Crystal; Symmetry; Method; Largest altermagnetic band splitting [eV]; Average altermagnetic spin splitting [eV]; Energy by which the lowest altermagnetic ordering is favored over its best non-AM competitor [meV per magnetic atom]
monoclinic MnFeF6; C2/c, #15; r2SCAN+U; 0.33; 0.120; 2.9
tetragonal NiOs2O6; P42/mnm, #136; r2SCAN+U; 0.41; 0.049; 0.5
orthorhombic BiFe2SbO6; Cmc21, #36; r2SCAN+U; 0.06; 0.012; 4.3
monoclinic MnV2O5; C2/c, #15; r2SCAN+U; 0.52; 0.071; 1.9